Relaxed structures from a DFT study of Mg on Si's site at the Si core of the basal 90° Shockley partial in SiC (P63mc)

They can include metastable forms and reference structures, such as a clean host or a free molecule. Learned potentials proposed many of the starting structures, and made any amorphous part.

The defect in the dipole's cell (C448MgSi447, charge -1, net moment 1 μB), relaxed in r2SCAN:
896
Lattice="19.5527 -20.1928 -1.5565 17.7566 20.1928 1.5522 0 0 12.3107" pbc="T T T"
Si 8.973 -2.388 -0.185
C 8.887 -5.507 -0.063
C 26.389 -2.773 -0.079
C 17.594 -17.96 -0.014
Si 19.381 -17.34 -0.01
C 19.463 -15.447 -0.011
Si 15.951 -14.786 -0.012
Si 21.249 -14.823 -0.012
C 15.975 -12.899 -0.012
C 21.285 -12.922 -0.014
Si 14.208 -12.274 -0.012
Si 19.514 -12.288 -0.013
Si 24.854 -12.306 -0.02
C 14.203 -10.401 -0.013
C 19.517 -10.398 -0.012
C 24.863 -10.398 -0.015
Si 12.427 -9.793 -0.014
Si 17.74 -9.766 -0.012
Si 23.078 -9.759 -0.013
Si 28.43 -9.749 -0.015
C 12.407 -7.919 -0.02
C 17.712 -7.875 -0.011
C 23.06 -7.857 -0.01
C 28.437 -7.821 -0.008
Si 8.88 -7.357 -0.036
Si 14.166 -7.284 -0.013
Si 19.481 -7.243 -0.01
Si 24.841 -7.205 -0.009
Si 30.228 -7.191 -0.016
C 14.122 -5.407 -0.01
C 19.421 -5.355 -0.009
C 24.792 -5.317 -0.006
C 30.258 -5.275 -0.021
Si 10.641 -4.889 -0.02
Si 5.409 -4.815 -0.022
Si 15.867 -4.75 -0.007
Si 21.187 -4.711 -0.01
Si 32.082 -4.673 -0.014
Si 26.567 -4.61 0
C 10.65 -3.058 -0.009
C 5.494 -2.929 -0.019
C 15.764 -2.858 0
C 21.064 -2.816 -0.013
C 32.209 -2.771 -0.035
Si 13.983 -2.255 0.002
Si 3.794 -2.239 0.01
Si 19.255 -2.203 -0.006
Si 24.616 -2.161 -0.018
Si 30.417 -2.084 -0.036
C 13.78 -0.367 0.027
C 19.048 -0.315 -0.003
C 36.025 -0.301 -0.007
C 4.061 -0.347 0.071
Si 5.936 0.243 0.122
Si 11.989 0.229 0.07
Si 27.216 0.5 0.373
Si 9.405 0.205 1.201
C 8.072 -3.03 1.362
Si 25.095 0.493 1.415
C 8.969 2.096 1.412
C 20.242 -17.979 1.533
C 22.125 -15.466 1.529
C 16.817 -15.426 1.527
Si 18.592 -14.806 1.527
Si 23.924 -14.849 1.521
C 13.328 -12.88 1.528
C 18.626 -12.911 1.526
C 23.955 -12.939 1.521
Si 16.86 -12.279 1.527
Si 22.179 -12.296 1.525
C 11.547 -10.413 1.526
C 16.858 -10.397 1.527
C 22.186 -10.4 1.526
C 27.538 -10.405 1.522
Si 9.771 -9.812 1.523
Si 15.082 -9.777 1.526
Si 20.404 -9.764 1.528
Si 25.759 -9.747 1.524
C 9.761 -7.947 1.51
C 15.056 -7.894 1.525
C 20.379 -7.867 1.529
C 25.756 -7.829 1.529
Si 11.525 -7.328 1.525
Si 16.817 -7.258 1.528
Si 22.156 -7.231 1.529
Si 27.541 -7.155 1.533
C 6.256 -5.46 1.515
C 11.504 -5.466 1.528
C 16.762 -5.373 1.531
C 22.096 -5.341 1.531
C 27.535 -5.226 1.545
Si 8.028 -4.88 1.457
Si 13.236 -4.788 1.529
Si 18.516 -4.729 1.531
Si 23.873 -4.688 1.532
Si 29.381 -4.615 1.533
C 2.895 -2.873 1.541
C 13.162 -2.897 1.541
C 18.398 -2.836 1.534
C 23.745 -2.796 1.534
C 29.678 -2.747 1.527
Si 6.374 -2.36 1.525
Si 11.393 -2.312 1.525
Si 16.602 -2.218 1.541
Si 21.927 -2.188 1.532
Si 33.135 -2.166 1.527
C 21.686 -0.301 1.53
C 33.383 -0.271 1.501
Si 19.892 0.322 1.539
Si 35.177 0.34 1.524
Si 29.993 0.452 1.527
C 14.38 2.178 1.549
C 19.724 2.217 1.541
Si 5.187 2.798 1.543
Si 10.753 2.759 1.514
Si 16.153 2.821 1.545
Si 21.471 2.856 1.54
Si 31.888 2.917 1.542
C 5.253 4.698 1.535
C 10.689 4.662 1.53
C 16.067 4.712 1.542
C 21.397 4.744 1.544
C 31.937 4.797 1.542
Si 7.059 5.311 1.508
Si 12.47 5.319 1.538
Si 17.838 5.353 1.542
Si 28.429 5.452 1.548
C 7.079 7.232 1.526
C 12.443 7.23 1.54
C 17.797 7.249 1.542
C 23.119 7.275 1.546
C 28.426 7.319 1.542
Si 10.654 7.861 1.537
Si 16.012 7.871 1.542
Si 21.342 7.881 1.544
Si 26.651 7.909 1.547
C 10.656 9.778 1.541
C 16.006 9.766 1.543
C 21.328 9.761 1.542
C 26.642 9.771 1.538
Si 14.228 10.407 1.543
Si 19.558 10.393 1.543
Si 24.866 10.377 1.539
C 24.864 12.246 1.534
C 14.251 12.313 1.546
C 19.572 12.285 1.544
Si 16.039 12.932 1.546
Si 21.347 12.895 1.541
C 16.099 14.826 1.548
C 21.391 14.778 1.542
Si 17.894 15.45 1.548
Si 16.268 17.996 1.55
Mg 27.55 -2.168 1.6
C 11.153 -0.421 1.591
C 1.354 -0.316 1.55
C 16.385 -0.332 1.558
Si 3.159 0.303 1.567
Si 14.567 0.284 1.582
C 3.361 2.194 1.55
C 30.127 2.332 1.555
C 24.926 2.358 1.551
Si 26.678 2.967 1.602
C 26.67 4.832 1.572
Si 23.149 5.394 1.55
C 18.015 17.346 1.554
C 28.276 -0.127 1.743
C 6.748 -0.524 1.758
C 8.278 -0.528 2.471
Si 8.807 -2.359 2.905
Si 8.88 -7.344 3.045
C 8.876 -5.483 3.019
Si 10.615 -4.834 3.049
C 24.394 -0.257 3.01
C 30.857 -0.223 3.026
Si 7.944 2.721 2.971
C 7.957 4.644 3.025
C 17.588 -17.961 3.067
Si 19.377 -17.34 3.07
C 19.459 -15.447 3.067
Si 15.956 -14.779 3.067
Si 21.246 -14.822 3.066
C 15.979 -12.895 3.066
C 21.284 -12.922 3.065
Si 14.209 -12.277 3.068
Si 19.513 -12.288 3.066
Si 24.856 -12.308 3.057
C 14.205 -10.405 3.066
C 19.517 -10.398 3.067
C 24.864 -10.399 3.063
Si 12.43 -9.797 3.064
Si 17.739 -9.767 3.067
Si 23.079 -9.759 3.065
Si 28.43 -9.748 3.062
C 12.413 -7.929 3.059
C 17.711 -7.876 3.068
C 23.062 -7.856 3.067
C 28.437 -7.82 3.07
Si 14.168 -7.285 3.063
Si 19.48 -7.244 3.068
Si 24.843 -7.203 3.067
Si 30.229 -7.191 3.073
C 14.125 -5.408 3.064
C 19.419 -5.356 3.071
C 24.797 -5.316 3.069
C 30.26 -5.276 3.083
Si 5.41 -4.821 3.064
Si 15.866 -4.748 3.07
Si 21.185 -4.713 3.07
Si 32.087 -4.68 3.075
Si 26.573 -4.604 3.105
C 5.499 -2.943 3.072
C 10.573 -2.938 3.055
C 15.761 -2.854 3.077
C 21.057 -2.821 3.072
C 32.225 -2.788 3.094
Si 3.789 -2.249 3.08
Si 13.974 -2.249 3.085
Si 19.252 -2.204 3.073
Si 24.646 -2.16 3.076
Si 30.45 -2.086 3.073
C 3.978 -0.351 3.109
C 13.694 -0.366 3.139
C 19.038 -0.318 3.072
C 36.015 -0.299 3.076
Si 5.77 0.24 3.145
Si 0.514 0.322 3.094
Si 17.243 0.309 3.085
Si 22.552 0.346 3.051
Si 32.592 0.374 3.057
C 6.073 2.131 3.066
C 11.662 2.121 3.085
C 17.068 2.203 3.081
C 22.356 2.239 3.08
C 32.732 2.268 3.078
Si 2.495 2.831 3.092
Si 13.452 2.784 3.089
Si 18.825 2.84 3.078
Si 24.078 2.912 3.098
Si 34.501 2.877 3.078
Si 29.293 2.999 3.093
C 13.377 4.683 3.08
C 18.74 4.728 3.08
C 24.033 4.789 3.098
C 29.306 4.853 3.084
Si 9.76 5.284 3.064
Si 15.157 5.336 3.081
Si 20.502 5.368 3.081
Si 25.786 5.432 3.105
Si 31.077 5.439 3.082
C 9.758 7.212 3.074
C 15.121 7.24 3.081
C 20.463 7.258 3.082
C 25.771 7.302 3.089
Si 7.978 7.87 3.068
Si 13.332 7.865 3.081
Si 18.683 7.876 3.081
Si 23.995 7.895 3.085
Si 29.31 7.915 3.082
C 13.331 9.771 3.082
C 18.672 9.763 3.081
C 23.983 9.764 3.079
Si 11.551 10.429 3.08
Si 16.898 10.4 3.082
Si 22.211 10.385 3.08
C 16.919 12.298 3.084
C 22.216 12.266 3.079
C 11.567 12.352 3.084
Si 18.699 12.917 3.083
Si 23.989 12.864 3.073
Si 13.363 12.961 3.083
C 18.756 14.807 3.086
C 13.412 14.862 3.084
Si 20.541 15.426 3.084
Si 15.223 15.473 3.086
C 15.346 17.37 3.088
Si 18.919 17.979 3.094
C 26.396 -2.772 3.247
Si 11.819 0.22 3.186
C 27.545 2.366 3.152
Si 27.918 0.542 3.46
Si 8.341 0.214 4.292
C 8.058 -3.01 4.495
Si 29.996 0.543 4.487
C 8.798 2.082 4.502
C 20.241 -17.978 4.607
C 22.125 -15.464 4.603
C 16.81 -15.433 4.606
Si 18.589 -14.809 4.607
Si 23.923 -14.847 4.596
C 13.323 -12.889 4.606
C 18.624 -12.913 4.606
C 23.955 -12.938 4.596
Si 16.858 -12.281 4.607
Si 22.179 -12.295 4.602
C 11.548 -10.413 4.603
C 16.857 -10.398 4.606
C 22.187 -10.398 4.605
C 27.538 -10.406 4.598
Si 9.771 -9.813 4.598
Si 15.082 -9.775 4.605
Si 20.406 -9.762 4.605
Si 25.758 -9.749 4.602
C 9.762 -7.949 4.583
C 15.056 -7.892 4.604
C 20.382 -7.864 4.607
C 25.755 -7.831 4.607
Si 11.524 -7.326 4.589
Si 16.817 -7.257 4.606
Si 22.16 -7.226 4.606
Si 27.541 -7.17 4.614
C 6.257 -5.466 4.596
C 11.502 -5.461 4.581
C 16.76 -5.373 4.609
C 22.104 -5.333 4.61
C 27.531 -5.252 4.63
Si 8.019 -4.871 4.555
Si 13.242 -4.8 4.603
Si 18.515 -4.728 4.61
Si 23.881 -4.67 4.606
Si 29.33 -4.593 4.604
C 2.898 -2.867 4.621
C 13.176 -2.919 4.612
C 18.396 -2.836 4.613
C 23.738 -2.773 4.622
C 29.337 -2.625 4.593
Si 11.411 -2.365 4.625
Si 6.378 -2.301 4.608
Si 16.602 -2.219 4.616
Si 21.918 -2.182 4.614
Si 33.15 -2.169 4.616
C 1.369 -0.317 4.641
C 16.398 -0.332 4.623
C 21.679 -0.298 4.583
C 33.383 -0.275 4.613
Si 14.592 0.286 4.64
Si 19.886 0.323 4.602
Si 35.175 0.34 4.62
Si 25.12 0.375 4.596
C 3.375 2.188 4.634
C 14.396 2.181 4.622
C 19.718 2.218 4.616
C 24.962 2.278 4.631
C 30.156 2.397 4.625
Si 10.684 2.687 4.598
Si 5.207 2.783 4.627
Si 16.16 2.824 4.62
Si 21.464 2.857 4.616
Si 31.904 2.941 4.619
C 10.656 4.622 4.609
C 5.26 4.688 4.615
C 16.071 4.714 4.619
C 21.394 4.746 4.62
C 26.666 4.826 4.648
C 31.948 4.813 4.619
Si 7.066 5.298 4.587
Si 12.453 5.299 4.615
Si 17.841 5.355 4.619
Si 23.143 5.406 4.625
Si 28.428 5.443 4.631
C 7.081 7.224 4.603
C 12.435 7.219 4.617
C 17.799 7.25 4.62
C 23.115 7.283 4.623
C 28.426 7.313 4.623
Si 10.652 7.862 4.613
Si 16.013 7.872 4.619
Si 21.34 7.884 4.621
Si 26.651 7.907 4.625
C 10.656 9.779 4.617
C 16.006 9.767 4.62
C 21.327 9.763 4.619
C 26.642 9.769 4.615
Si 14.228 10.41 4.62
Si 19.557 10.394 4.62
Si 24.867 10.379 4.616
C 14.251 12.316 4.621
C 19.571 12.284 4.621
C 24.865 12.25 4.611
Si 16.039 12.933 4.622
Si 21.346 12.894 4.619
C 16.098 14.827 4.625
C 21.39 14.776 4.621
Si 17.894 15.451 4.626
C 18.014 17.35 4.632
Si 16.264 17.997 4.631
Si 27.319 -2.085 4.665
C 6.596 -0.404 4.687
Si 3.186 0.298 4.667
Si 26.675 2.96 4.674
C 11.022 -0.535 4.836
C 26.894 -0.232 4.797
C 9.481 -0.555 5.513
Si 8.973 -2.388 5.97
C 17.589 -17.963 6.142
Si 19.378 -17.342 6.146
C 19.461 -15.449 6.145
Si 15.943 -14.795 6.144
Si 21.248 -14.823 6.144
C 15.971 -12.904 6.144
C 21.285 -12.922 6.142
Si 14.206 -12.276 6.143
Si 19.513 -12.288 6.143
Si 24.854 -12.307 6.135
C 14.202 -10.402 6.142
C 19.518 -10.397 6.144
C 24.863 -10.398 6.141
Si 12.427 -9.793 6.141
Si 17.74 -9.766 6.144
Si 23.082 -9.754 6.142
Si 28.431 -9.755 6.139
C 12.406 -7.919 6.136
C 17.712 -7.875 6.145
C 23.069 -7.846 6.145
C 28.441 -7.832 6.146
Si 8.88 -7.357 6.12
Si 14.165 -7.284 6.143
Si 19.482 -7.243 6.146
Si 24.854 -7.193 6.144
Si 30.231 -7.197 6.137
C 8.887 -5.508 6.092
C 14.122 -5.407 6.146
C 19.421 -5.355 6.148
C 30.26 -5.283 6.133
Si 10.641 -4.889 6.136
Si 5.409 -4.815 6.133
Si 15.865 -4.75 6.148
Si 21.186 -4.709 6.147
Si 32.08 -4.684 6.142
C 10.65 -3.058 6.146
C 5.494 -2.929 6.136
C 32.171 -2.779 6.138
Si 30.371 -2.109 6.12
C 24.23 -0.264 6.104
C 30.662 -0.215 6.087
Si 22.487 0.343 6.128
Si 32.51 0.372 6.128
C 11.688 2.122 6.141
Si 7.955 2.725 6.09
C 7.96 4.647 6.125
Si 9.761 5.287 6.143
Si 7.978 7.869 6.145
C 24.819 -5.284 6.15
Si 26.614 -4.609 6.184
C 15.763 -2.858 6.155
C 21.053 -2.815 6.152
Si 13.982 -2.255 6.157
Si 3.795 -2.24 6.165
Si 19.248 -2.202 6.153
Si 24.624 -2.126 6.166
C 13.78 -0.366 6.182
C 4.062 -0.347 6.226
C 19.045 -0.314 6.154
C 36.026 -0.302 6.152
Si 11.989 0.229 6.225
Si 0.51 0.323 6.168
Si 17.236 0.309 6.166
C 6.104 2.14 6.183
C 17.065 2.203 6.162
C 22.346 2.241 6.151
C 27.521 2.349 6.227
C 32.71 2.26 6.157
Si 2.492 2.834 6.167
Si 13.464 2.796 6.152
Si 18.825 2.838 6.158
Si 24.069 2.924 6.153
Si 29.274 2.945 6.176
Si 34.49 2.869 6.159
C 13.382 4.69 6.155
C 18.74 4.727 6.159
C 24.029 4.796 6.158
C 29.297 4.82 6.169
Si 15.16 5.339 6.156
Si 20.502 5.367 6.16
Si 25.785 5.433 6.18
Si 31.066 5.425 6.159
C 9.76 7.214 6.151
C 15.123 7.241 6.157
C 20.463 7.258 6.16
C 25.77 7.303 6.166
Si 13.334 7.864 6.155
Si 18.683 7.876 6.159
Si 23.994 7.895 6.162
Si 29.31 7.917 6.159
C 13.333 9.769 6.157
C 18.672 9.763 6.159
C 23.983 9.764 6.156
Si 11.553 10.422 6.157
Si 16.898 10.4 6.159
Si 22.211 10.385 6.158
C 11.573 12.339 6.16
C 16.919 12.298 6.161
C 22.216 12.266 6.157
Si 18.699 12.917 6.161
Si 23.99 12.861 6.152
Si 13.367 12.955 6.163
C 18.756 14.808 6.163
C 13.42 14.853 6.166
Si 20.541 15.428 6.163
Si 15.227 15.469 6.166
C 15.355 17.366 6.174
Si 18.92 17.98 6.175
C 26.559 -2.677 6.27
Si 5.936 0.243 6.277
Si 27.174 0.528 6.524
Si 9.405 0.205 7.356
C 8.072 -3.031 7.518
Si 8.028 -4.88 7.612
Si 25.079 0.524 7.56
C 8.969 2.096 7.568
C 20.242 -17.98 7.687
C 22.125 -15.466 7.684
C 16.812 -15.431 7.682
Si 18.589 -14.808 7.682
Si 23.924 -14.849 7.676
C 13.327 -12.882 7.683
C 18.624 -12.913 7.681
C 23.955 -12.939 7.676
Si 16.858 -12.281 7.681
Si 22.18 -12.294 7.68
C 11.547 -10.413 7.681
C 16.857 -10.399 7.681
C 22.188 -10.395 7.681
C 27.538 -10.407 7.677
Si 9.77 -9.812 7.678
Si 15.082 -9.777 7.681
Si 20.406 -9.762 7.682
Si 25.758 -9.75 7.679
C 9.761 -7.947 7.666
C 15.056 -7.895 7.68
C 20.384 -7.864 7.684
C 25.758 -7.83 7.684
Si 11.525 -7.328 7.68
Si 16.817 -7.258 7.683
Si 22.161 -7.225 7.684
Si 27.546 -7.182 7.688
C 6.256 -5.46 7.67
C 11.504 -5.466 7.684
C 16.76 -5.373 7.686
C 22.106 -5.333 7.686
C 27.552 -5.267 7.7
Si 13.236 -4.788 7.684
Si 18.514 -4.728 7.686
Si 23.882 -4.675 7.688
Si 29.38 -4.651 7.687
C 2.897 -2.873 7.696
C 13.162 -2.897 7.696
C 18.39 -2.835 7.69
C 23.755 -2.784 7.69
C 29.455 -2.755 7.687
Si 6.374 -2.36 7.681
Si 11.392 -2.312 7.68
Si 16.597 -2.218 7.697
Si 21.921 -2.181 7.688
Si 33.121 -2.172 7.682
C 11.153 -0.421 7.747
C 1.356 -0.317 7.706
C 16.384 -0.331 7.714
C 21.685 -0.296 7.686
C 33.374 -0.278 7.658
Si 3.16 0.302 7.722
Si 14.566 0.285 7.738
Si 19.889 0.324 7.695
Si 35.172 0.337 7.68
Si 29.934 0.393 7.682
C 3.361 2.194 7.706
C 14.38 2.178 7.705
C 19.723 2.218 7.697
C 30.092 2.29 7.713
C 24.914 2.38 7.707
Si 5.187 2.798 7.699
Si 10.753 2.759 7.67
Si 16.153 2.821 7.7
Si 21.471 2.858 7.695
Si 31.865 2.894 7.699
C 5.253 4.698 7.69
C 10.689 4.662 7.685
C 16.067 4.712 7.697
C 21.396 4.745 7.7
C 26.668 4.841 7.729
C 31.926 4.782 7.698
Si 7.059 5.311 7.663
Si 12.47 5.319 7.694
Si 17.839 5.353 7.697
Si 23.149 5.396 7.706
Si 28.428 5.454 7.703
C 7.079 7.232 7.681
C 12.444 7.229 7.695
C 17.798 7.249 7.698
C 23.119 7.277 7.702
C 28.426 7.32 7.697
Si 10.655 7.859 7.692
Si 16.013 7.871 7.697
Si 21.342 7.882 7.699
Si 26.651 7.909 7.703
C 10.658 9.776 7.696
C 16.006 9.765 7.698
C 21.328 9.761 7.697
C 26.642 9.772 7.693
Si 14.228 10.406 7.698
Si 19.558 10.393 7.698
Si 24.866 10.377 7.695
C 24.864 12.246 7.69
C 14.251 12.311 7.701
C 19.572 12.284 7.699
Si 16.04 12.931 7.701
Si 21.347 12.895 7.696
C 16.1 14.824 7.704
C 21.391 14.778 7.697
Si 17.895 15.449 7.704
C 18.016 17.346 7.712
Si 16.268 17.995 7.71
Si 27.651 -2.093 7.76
Si 26.668 2.981 7.758
C 6.748 -0.524 7.913
C 28.165 -0.238 7.892
C 8.279 -0.528 8.626
Si 8.808 -2.359 9.06
Si 7.944 2.721 9.126
C 17.588 -17.961 9.219
Si 19.377 -17.34 9.223
C 19.459 -15.447 9.221
Si 15.955 -14.78 9.222
Si 21.246 -14.822 9.22
C 15.979 -12.895 9.222
C 21.284 -12.921 9.218
Si 14.209 -12.277 9.223
Si 19.513 -12.288 9.22
Si 24.856 -12.309 9.212
C 14.205 -10.405 9.221
C 19.517 -10.397 9.221
C 24.865 -10.399 9.218
Si 12.429 -9.797 9.219
Si 17.739 -9.767 9.221
Si 23.082 -9.755 9.22
Si 28.431 -9.755 9.218
C 12.413 -7.929 9.214
C 17.711 -7.876 9.222
C 23.069 -7.847 9.222
C 28.44 -7.831 9.227
Si 8.88 -7.344 9.2
Si 14.167 -7.285 9.218
Si 19.481 -7.243 9.223
Si 24.854 -7.195 9.224
Si 30.231 -7.198 9.23
C 8.876 -5.483 9.175
C 14.125 -5.408 9.219
C 19.419 -5.356 9.224
C 24.821 -5.288 9.223
C 30.261 -5.284 9.239
Si 5.41 -4.821 9.22
Si 10.614 -4.834 9.204
Si 15.865 -4.748 9.225
Si 21.184 -4.711 9.224
Si 32.086 -4.691 9.229
Si 26.616 -4.614 9.228
C 5.5 -2.943 9.228
C 10.573 -2.938 9.211
C 15.759 -2.854 9.233
C 21.049 -2.82 9.219
C 32.189 -2.797 9.233
C 26.565 -2.684 9.207
Si 3.79 -2.249 9.235
Si 13.973 -2.248 9.24
Si 19.246 -2.203 9.226
Si 24.665 -2.13 9.199
Si 30.407 -2.111 9.23
C 19.038 -0.317 9.228
C 36.016 -0.301 9.229
C 24.404 -0.242 9.158
C 30.83 -0.246 9.173
Si 0.515 0.321 9.247
Si 17.242 0.31 9.241
Si 22.552 0.352 9.206
Si 32.573 0.363 9.208
C 6.073 2.131 9.222
C 11.661 2.121 9.241
C 17.068 2.204 9.237
C 22.355 2.242 9.237
C 32.72 2.259 9.231
Si 2.495 2.831 9.247
Si 13.452 2.784 9.244
Si 18.825 2.84 9.234
Si 34.494 2.872 9.231
Si 29.283 2.997 9.247
C 7.957 4.644 9.181
C 13.377 4.682 9.235
C 18.741 4.728 9.236
C 29.304 4.851 9.237
Si 9.76 5.283 9.219
Si 15.157 5.336 9.237
Si 20.502 5.368 9.238
Si 31.073 5.436 9.237
C 9.759 7.211 9.229
C 15.122 7.24 9.236
C 20.463 7.258 9.237
C 25.77 7.305 9.246
Si 7.978 7.868 9.224
Si 13.333 7.864 9.236
Si 18.683 7.876 9.236
Si 23.994 7.896 9.241
Si 29.31 7.916 9.237
C 13.332 9.77 9.237
C 18.672 9.763 9.237
C 23.982 9.764 9.235
Si 11.552 10.425 9.236
Si 16.898 10.399 9.237
Si 22.211 10.385 9.236
C 11.568 12.347 9.239
C 16.919 12.297 9.239
C 22.216 12.266 9.235
Si 18.7 12.916 9.239
Si 23.989 12.864 9.228
Si 13.365 12.956 9.239
C 18.757 14.806 9.241
C 13.414 14.855 9.24
Si 20.541 15.425 9.239
Si 15.223 15.469 9.242
C 15.337 17.368 9.243
Si 18.921 17.979 9.249
C 3.979 -0.351 9.265
C 13.694 -0.366 9.295
Si 5.77 0.24 9.301
Si 11.818 0.22 9.342
C 27.535 2.371 9.303
Si 24.075 2.92 9.257
C 24.032 4.795 9.256
Si 25.785 5.436 9.262
Si 27.884 0.554 9.603
Si 8.341 0.214 10.448
Si 29.986 0.545 10.633
C 9.762 -7.949 10.739
Si 11.524 -7.325 10.744
C 11.502 -5.461 10.737
Si 8.019 -4.871 10.711
C 8.058 -3.01 10.651
C 23.746 -2.774 10.732
Si 21.923 -2.183 10.748
C 21.686 -0.298 10.736
C 8.798 2.082 10.657
Si 7.066 5.298 10.743
C 20.241 -17.977 10.761
C 22.125 -15.464 10.758
C 16.814 -15.429 10.76
Si 18.591 -14.807 10.761
Si 23.923 -14.847 10.751
C 13.324 -12.887 10.761
C 18.626 -12.912 10.76
C 23.955 -12.938 10.751
Si 16.859 -12.279 10.761
Si 22.179 -12.295 10.756
C 11.548 -10.413 10.758
C 16.858 -10.397 10.761
C 22.187 -10.398 10.758
C 27.538 -10.406 10.755
Si 9.771 -9.813 10.753
Si 15.082 -9.775 10.759
Si 20.405 -9.762 10.76
Si 25.758 -9.75 10.757
C 15.056 -7.892 10.759
C 20.382 -7.864 10.761
C 25.755 -7.832 10.762
Si 16.817 -7.257 10.761
Si 22.16 -7.227 10.762
Si 27.54 -7.171 10.765
C 6.257 -5.466 10.752
C 16.76 -5.373 10.763
C 22.104 -5.334 10.76
C 27.529 -5.253 10.772
Si 13.242 -4.8 10.758
Si 18.515 -4.729 10.764
Si 23.881 -4.672 10.76
Si 29.329 -4.594 10.768
C 2.898 -2.867 10.776
C 13.176 -2.919 10.768
C 18.396 -2.836 10.767
C 29.336 -2.624 10.77
Si 11.411 -2.365 10.781
Si 6.378 -2.301 10.763
Si 16.602 -2.219 10.772
Si 33.151 -2.17 10.755
Si 27.32 -2.09 10.829
C 6.596 -0.404 10.842
C 1.37 -0.317 10.795
C 16.399 -0.332 10.779
C 33.383 -0.276 10.757
Si 3.187 0.298 10.821
Si 14.592 0.286 10.795
Si 19.889 0.323 10.758
Si 35.174 0.34 10.77
Si 25.12 0.376 10.759
C 3.375 2.188 10.789
C 14.396 2.181 10.778
C 19.719 2.217 10.772
C 24.963 2.279 10.787
C 30.153 2.397 10.774
Si 10.684 2.687 10.753
Si 5.207 2.783 10.782
Si 16.161 2.824 10.776
Si 21.465 2.857 10.774
Si 31.902 2.94 10.772
Si 26.677 2.961 10.831
C 10.656 4.622 10.765
C 5.26 4.688 10.77
C 16.071 4.714 10.774
C 21.394 4.745 10.777
C 26.666 4.827 10.804
C 31.947 4.813 10.773
Si 12.453 5.299 10.771
Si 17.841 5.354 10.775
Si 23.144 5.406 10.784
Si 28.428 5.444 10.786
C 7.082 7.224 10.759
C 12.436 7.218 10.772
C 17.799 7.25 10.775
C 23.115 7.283 10.78
C 28.426 7.314 10.778
Si 10.653 7.86 10.769
Si 16.014 7.871 10.775
Si 21.34 7.884 10.777
Si 26.651 7.908 10.782
C 10.657 9.776 10.773
C 16.007 9.766 10.776
C 21.327 9.763 10.775
C 26.642 9.77 10.771
Si 14.228 10.408 10.775
Si 19.557 10.394 10.776
Si 24.867 10.379 10.772
C 14.251 12.314 10.778
C 19.571 12.284 10.777
C 24.865 12.25 10.767
Si 16.04 12.932 10.778
Si 21.346 12.894 10.775
C 16.099 14.825 10.779
C 21.39 14.776 10.776
Si 17.895 15.451 10.78
C 18.016 17.349 10.785
Si 16.266 17.995 10.781
C 26.892 -0.239 10.948
C 11.022 -0.535 10.991
C 9.481 -0.556 11.668
C 30.685 -0.192 12.233
Si 7.955 2.725 12.245
C 24.239 -0.277 12.259
Si 0.509 0.324 12.322
Si 17.238 0.309 12.321
Si 22.495 0.338 12.287
Si 32.523 0.381 12.276
C 6.104 2.14 12.338
C 11.688 2.122 12.296
C 17.066 2.203 12.317
C 22.349 2.238 12.308
C 32.72 2.268 12.308
Si 2.492 2.834 12.321
Si 13.464 2.796 12.308
Si 18.825 2.837 12.314
Si 24.074 2.916 12.313
Si 34.496 2.873 12.311
Si 29.281 2.95 12.329
C 7.96 4.647 12.28
C 13.382 4.689 12.31
C 18.74 4.726 12.314
C 24.031 4.791 12.316
C 29.299 4.824 12.322
Si 9.761 5.287 12.299
Si 15.16 5.339 12.311
Si 20.502 5.367 12.316
Si 25.786 5.431 12.337
Si 31.069 5.428 12.315
C 9.759 7.214 12.307
C 15.123 7.241 12.313
C 20.463 7.258 12.316
C 25.77 7.301 12.323
Si 7.978 7.869 12.302
Si 13.333 7.864 12.311
Si 18.683 7.876 12.315
Si 23.995 7.895 12.318
Si 29.31 7.916 12.315
C 13.333 9.769 12.313
C 18.672 9.763 12.315
C 23.983 9.764 12.312
Si 11.553 10.422 12.314
Si 16.898 10.4 12.315
Si 22.211 10.385 12.313
C 11.573 12.339 12.319
C 16.919 12.298 12.317
C 22.216 12.265 12.312
Si 18.699 12.917 12.316
Si 23.99 12.861 12.307
Si 13.367 12.955 12.319
C 18.756 14.808 12.318
C 13.42 14.852 12.321
Si 20.541 15.428 12.318
Si 15.228 15.469 12.319
C 15.356 17.366 12.318
Si 18.921 17.979 12.329
C 27.531 2.34 12.376
